Calculated properties

Compound & Case & Method & Remark & Result \\
\hline
TiN (100), bare & reaction C2H3O2* + H2O → AcOH + OH* at a full inhibitor layer of acetic acid (bound by AcOH → C2H3O2* + ½ H2; 5.6 per nm²), at a gas pressure of 10 Pa, in a 1.78 nm² simulation cell & transition-state theory on optB88-vdW//r2SCAN+rVV10 & r2SCAN+rVV10 missed its lab check on layers' densities and losses; a higher saddle may lie on the way; the saddle may be that of another motion; the top comes before the co-reactant splits & Arrhenius activation energy of the reaction from the adsorbed state (250 °C) 1.34 eV; log10 of the rate constant of the reaction from the adsorbed state in s⁻¹ (250 °C) -0.2; log10 of the reverse rate constant in s⁻¹ (250 °C) 11.6; log10 of the reaction probability per collision (250 °C) -13.0 \\
hydroxylated monoclinic HfO$_{2}$(001) surface (7.6 bridging OH/nm²) & surface O atom (bonded to 2 Hf, and to Si of the adsorbate; level with the adsorbate-free surface's top heavy atom) beside the adsorbed product of the step O-H* + SiMe3(NMe2) → O-SiMe3* + HNMe2, adsorbed at a surface density of 0.95 × 10¹⁴ per cm² & r2SCAN+rVV10 & the product may have lower forms & shortest bond length O-Hf 2.13 Å; longest bond length O-Hf 2.19 Å; bond length O-Si (to the adsorbate) 1.66 Å \\